First-principles data

r²SCAN-D4/SMD//B3LYP-D4 predicts that the Si(OH)₃-Si(GeH₃)₃ + HF reaction in water (Si-Si cleavage, SiGe cluster model) (3 additional explicit water molecules, 1 M etchant, associative mechanism) (remark: this method missed its lab check; the change with temperature is unreliable) has a log10 of the Eyring rate constant per bond (s⁻¹) at 80 °C and 1 M etchant of 3.2.
r²SCAN-D4/SMD//B3LYP-D4 gives Si-H bond oxidation of an edge Si(OH)-H on an H-terminated ten-silicon cage cluster representing Si(100), by aqueous H₂O₂ with HCl (+3 explicit H2O, [preassociated etchant] = 1 M, stepwise oxidation) (remark: this method missed its lab check; the change with temperature is unreliable) a lg(k/s⁻¹) per bond from Eyring theory at 80 °C and c(preassociated etchant) = 1 mol/L of -0.3.
PBE0-D3(BJ)/SMD//B3LYP-D4 gives the aqueous cleavage of the Ga-O bond of Ga(OH)2(H2O)-OIn(OH)2(H2O) (a cluster model of an oxide of In, Ga, Zn or Sn, such as IGZO or ITO) by F⁻ (3 further explicit waters, etchant at 1 mol/L, a path on which the metal first binds the new group) (remark: this method missed its lab check; the change with temperature is unreliable; the metal has fewer neighbors than in many solids, so may react far more easily than its film; the metal may hold too few waters; ωB97M-V's barriers on metals are below measured ones; forms with a further bridge, which can be much lower, were left out) a log10 of the Eyring rate constant per bond (s⁻¹) at 80 °C and 1 M etchant of 8.5.
LC-ωPBE-D3(BJ)/SMD//B3LYP-D4 predicts that the aqueous Ga(OH)₂(H₂O)-AsH₂ + OH⁻ reaction (Ga–As cleavage, GaAs cluster model) (no extra explicit H2O, [etchant] = 1 M, hydrolytic pathway) (remark: this method missed its lab check; the metal has fewer neighbors than in many solids, so may react far more easily than its film; the metal may hold too few waters; with so few waters the barrier may be far off; ωB97M-V's barriers on metals are below measured ones) has a log10 of the Eyring rate constant per bond (s⁻¹) at 25 °C and 1 M etchant of -5.1.
ωB97M-V/C-PCM//B3LYP-D4 predicts that aqueous Y-O scission with the HF/H₃O⁺ pair as the etchant (YCl₂(H₂O)-OY(OH)₂(H₂O) cluster for Y₂O₃) (extra explicit H2O: 3, etchant: 1 mol/L, preassociated, pathway: metal binds incoming ligand first) (remark: this method missed its lab check; the change with temperature is unreliable; the metal has fewer neighbors than in many solids, so may react far more easily than its film; the metal may hold too few waters; ωB97M-V's barriers on metals are below measured ones; forms with a further bridge, which can be much lower, were left out) has a lg(k/s⁻¹) per bond from Eyring theory at 80 °C and c(preassociated etchant) = 1 mol/L of 9.6.
ωB97M-V/C-PCM//B3LYP-D4 gives the Ge-H cleavage step GeH₃-H + HF + H₃O⁺ in water (3 more waters included explicitly, 1 mol dm⁻³ etchant with its components already associated, proceeds directly with no adduct) (remark: this method missed its lab check; the change with temperature is unreliable; ωB97M-V's barriers for Ge and SiGe are far above those from measured etch rates) a lg(k/s⁻¹) per bond from Eyring theory at 80 °C and c(preassociated etchant) = 1 mol/L of -9.2.
r²SCAN-D4/SMD//B3LYP-D4 gives the aqueous cleavage of the Si-O bond of Si(OSiH3)(OH)2-OSiH3 (a cluster model of SiO2) by OH⁻ (1 further explicit water, etchant at 1 mol/L, associative path) (remark: this method missed its lab check; the change with temperature is unreliable; with so few waters the barrier may be far off) a log10 of the Eyring rate constant per bond (s⁻¹) at 80 °C and 1 M etchant of 4.9.
LC-ωPBE-D3(BJ)/SMD//B3LYP-D4 predicts that aqueous-phase scission of the zirconium–oxygen bond in Zr(OH)₃-OZr(OH)₃ (a molecular model for ZrO₂) by the F⁻ ion (3 additional explicit waters, etchant concentration 1 mol/L, via initial coordination of the entering group to the metal) (remark: this method missed its lab check; the change with temperature is unreliable; the metal has fewer neighbors than in many solids, so may react far more easily than its film; the metal may hold too few waters; ωB97M-V's barriers on metals are below measured ones; forms with a further bridge, which can be much lower, were left out) has a log10 of the Eyring rate constant per bond (s⁻¹) at 80 °C and 1 M etchant of 4.8.
DLPNO-CCSD(T)/CBS//B3LYP-D4 plus ωB97M-V/SMD solvation predicts that the splitting of the Si–Si linkage in SiH₂F-SiH₃ (a molecular model of silicon) by the combined action of HF and H₃O⁺ in water (3 additional explicit water molecules, 1 M preassociated etchant, associative pathway) (remark: this method missed its lab check; the change with temperature is unreliable) has a lg(k/s⁻¹) per bond from Eyring theory at 80 °C and c(preassociated etchant) = 1 mol/L of -7.1.
LC-ωPBE-D3(BJ)/SMD//B3LYP-D4 predicts that H₃PO₄-mediated hydrolytic Ge–Ge scission of GeH(GeH₃)(OH)-GeH₃, a cluster model for germanium, in water (extra explicit H2O: 3, etchant: 1 mol/L, pathway: direct, no adduct) (remark: this method missed its lab check; the change with temperature is unreliable; ωB97M-V's barriers for Ge and SiGe are far above those from measured etch rates) has a log10 of the Eyring rate constant per bond (s⁻¹) at 80 °C and 1 M etchant of -12.5 and a log10 of the Eyring rate constant per bond (s⁻¹) at 160 °C and 1 M etchant of -9.7.
LC-ωPBE-D3(BJ)/SMD//B3LYP-D4 predicts that the aqueous oxidation of the Ge-S bond of GeH2(OH)-SGeH3 (a cluster model of GeS2) by H2O2 (3 further explicit waters, etchant at 1 mol/L, multistep oxidation) (remark: this method missed its lab check; B3LYP-D4 and ωB97M-V disagree, so the saddle may be misplaced) has a log10 of the Eyring rate constant per bond (s⁻¹) at 25 °C and 1 M etchant of -19.4.
r²SCAN-D4/SMD//B3LYP-D4 gives the aqueous cleavage of the Si-H bond of SiH(CH3)2-H (a cluster model of hydrogen-rich SiC or SiCO) by HF (extra explicit H2O: 3, etchant: 1 mol/L, pathway: direct, no adduct) (remark: this method missed its lab check; the change with temperature is unreliable) a log10 of the Eyring rate constant per bond (s⁻¹) at 80 °C and 1 M etchant of -2.7.